First-principles data

At the DFT (PBEsol) level, cubic SrPbAlTaO₆ (F-43m, no. 216) shows a Voigt–Reuss–Hill shear modulus of 105.7 GPa, an isotropic Young's modulus in the Voigt–Reuss–Hill (VRH) scheme of 266.6 GPa, a highest Γ-point phonon frequency of the simulation cell of 841.6 cm⁻¹, a Poisson's ratio (Hill) of 0.261, an aggregate compressional wave velocity VP of 6.253 km/s and an isotropic aggregate VS of 3.554 km/s. According to rSCAN, InYAuAg (F-43m) has an average DOS within approximately ±0.2 eV of the Fermi level of 0.349 states/eV per atom.